Compound & Space group & Functional & Surface energy [J/m²] & measured \\
\hline
silicon dioxide(010) & Pm & r2SCAN & 2.0 & SiO2 (phase not stated): mean surface energy 0.287 J/m² \\